Task: estimate the r2SCAN ΔSCF on r2SCAN+rVV10 geometries result for a surface Hf atom (bonded to 6 O, and to F of the adsorbate; 1.2 Å below the adsorbate-free surface's top heavy atom; one of 3 alike) beside reacted MoF6 (split into F5Mo (on Hf and O) and F (on Hf)) on clean monoclinic HfO₂(-111) slab (adsorbed at a surface density of 0.76 × 10¹⁴ per cm²) (remark: its lab check passed, but had no case like this; its calibration, in a metal, may not carry over; other products may be lower; less sure for a transition metal in a compound).
Answer: core-level Hf 4f7/2 binding energy (from the vacuum level of the adsorbate-free surface, calibrated to one measured line) 21.62 eV